DFT results

## dibarium nitride (Ba2N) (No. 166), non-spin-polarized
r2SCAN meta-GGA results
heat of formation: -0.6 eV/atom